Within band alignment (HSE06, as a correction to r2SCAN+rVV10), the tetragonal potassium metaniobate (1 0 0) surface (against: water) (remark: about 1.8 eV more on a face of like energy; a learned potential puts a cut that couldn't be used 0.21 J/m² lower) is found to have a depth of the valence band edge below the water oxidation level at pH 7 with the HSE06 hybrid functional of 0.37 eV.
The (101) surface of LiAlTe2 (I-42d) (against: water) was studied in band alignment (HSE06, as a correction to r2SCAN+rVV10) (remark: from the mean of two faces 0.9 eV apart; about 0.3 eV more on a face of like energy), where its depth of the valence band edge below the water oxidation level at pH 7 with the HSE06 hybrid functional equals 0.59 eV and its HSE06 limiting driving force for water splitting at pH 7 on the most stable surface equals 0.59 eV.
Within band alignment (HSE06, as a correction to r2SCAN+rVV10), the Mg$_3$CdTe$_4$ (0 1 0) surface (No. 31) (against: water) (remark: about 0.4 eV less on a face of like energy) is found to have a depth of the valence band edge below the water oxidation level at pH 7 with the HSE06 hybrid functional of 1.02 eV.
the Ba$_2$CdTeO$_6$ (1 0 1) surface (No. 87) (against: water) was studied in band alignment (HSE06, as a correction to r2SCAN+rVV10) (remark: about 1.7 eV more on a face of like energy), where its depth of the valence band edge below the water oxidation level at pH 7 with the HSE06 hybrid functional equals 0.15 eV.
Within band alignment (HSE06, as a correction to r2SCAN+rVV10), the Mg$_4$CdTe$_5$ (0 0 1) surface (No. 4) (against: water) (remark: about 0.4 eV more on a face of like energy) is found to have a depth of the valence band edge below the water oxidation level at pH 7 with the HSE06 hybrid functional of 0.96 eV.